DFT results

According to LDA, a neutral Mo antisite on the Se site (site 3 of 4) in a sheet of WMo₃Se₄Te₄ (72-atom cell) (remark: doubtful) has an ionization energy of 4.84 eV.

At the r2SCAN level, Li₂CaI₄ (C2/m) shows a hole mass (harmonic mean over directions) of 0.861 m_e.

According to OFR2, a Sb substitutional on Al (site 2 of 2) in D022 vanadium trialuminide (I4/mmm) (1 in 27) (remark: doubtful: the average over energy may be far from the value at the Fermi level itself, and can even change the other way) has a density of states within about 0.4 eV of the Fermi level of 0.382 states/eV per atom.

At the r2SCAN level, the (11-20) surface of YScCu2O4 (P-3m1) (6.7 Å film) shows an ionization energy of 4.19 eV.